Computed values

MACE-MPA-0 (machine-learned potential) run on monoclinic V2W5 [C2/m] finished: VRH shear modulus G = 112.9 GPa, Young's modulus E in the Hill approximation = 303.3 GPa, ν (Hill average) = 0.343, longitudinal sound velocity vl (polycrystalline) = 5.481 km s⁻¹, transverse wave speed cT in a polycrystalline solid = 2.680 km s⁻¹, θD from elastic constants = 360.2 K
MACE-MPA-0 (machine-learned potential) run on orthorhombic RhCo2Ni [Pmm2] finished: VRH shear modulus G = 99.78 GPa, Young's modulus E in the Hill approximation = 259.9 GPa, ν (Hill average) = 0.302, longitudinal sound velocity vl (polycrystalline) = 6.013 km s⁻¹, transverse wave speed cT in a polycrystalline solid = 3.201 km s⁻¹, θD from elastic constants = 466.2 K
r2SCAN run on AgCd2InSe4 [I-42m] finished: VRH shear modulus G = 14.22 GPa, Young's modulus E in the Hill approximation = 39.10 GPa, single-crystal elastic constant C11 = 63.13 GPa, single-crystal elastic constant C12 = 46.62 GPa, single-crystal elastic constant C13 = 46.45 GPa
PBEsol run on trigonal CdHgZn4Se6 [P3m1] finished: VRH shear modulus G = 21.48 GPa, Young's modulus E in the Hill approximation = 57.43 GPa, single-crystal elastic constant C11 = 85.78 GPa, single-crystal elastic constant C12 = 44.51 GPa, single-crystal elastic constant C13 = 39.00 GPa